Calculated properties

## bare TiN(100) versus amorphous Al2O3 with 7.2 OH per nm², initial uptake of MoOCl4 after the inhibitor pyridine (100 Pa; a full layer wherever it stays), precursor at 10 Pa
transition-state theory on optB88-vdW//r²SCAN+rVV10 (no better than guessing on published processes) results
remark: r2SCAN+rVV10 missed its lab check on sticking probabilities; first steps on ideal surfaces, not a film's selectivity; one patch of a glass that a learned potential made; the limits are for a further step that takes 1 s or no time; the slab has a lower form; this approach missed its lab check on selectivity; uptake on TiN(100) may be too high
lower limit of log10 of the uptake rate on TiN(100) over that on Al2O3 (550 °C): -4.8
upper limit of log10 of the uptake rate on TiN(100) over that on Al2O3 (550 °C): 0.0